Calculated properties

Ga₃PSb₂ (#44) | DFT (PBEsol) (remark: without LO-TO splitting) | highest-frequency Γ mode without LO–TO splitting 346 cm-1
ordered Sn₀.₁₂₅Ge₀.₁₂₅Si₀.₇₅ (#160), pressurized to 3 GPa | DFT (r2SCAN) (remark: without LO-TO splitting) | highest-frequency Γ mode without LO–TO splitting 501 cm-1
RhCo7 (Fmmm) | PET-OMat-S (machine-learned potential) (remark: without LO-TO splitting) | highest-frequency Γ mode without LO–TO splitting 253 cm-1
Sn2LaNbO6 (Fm-3m) | DFT (PBEsol) (remark: without LO-TO splitting) | highest-frequency Γ mode without LO–TO splitting 836 cm-1
TaC (tantalum carbide) (#194) | CHGNet 0.3.0 (machine-learned potential) (remark: without LO-TO splitting) | highest-frequency Γ mode without LO–TO splitting 443 cm-1
ordered Ga₀.₅In₀.₅Sb (#156) | DFT (PBE) (remark: without LO-TO splitting) | highest-frequency Γ mode without LO–TO splitting 214 cm-1
ordered Ge₀.₅Si₀.₅O₂ (#65), lattice fixed to that of SnSiO₄ | DFT (PBE) (remark: without LO-TO splitting) | highest-frequency Γ mode without LO–TO splitting 692 cm-1
CoNiAu2Sn4 (P2/m) | PET-OMat-S (machine-learned potential) (remark: without LO-TO splitting) | highest-frequency Γ mode without LO–TO splitting 226 cm-1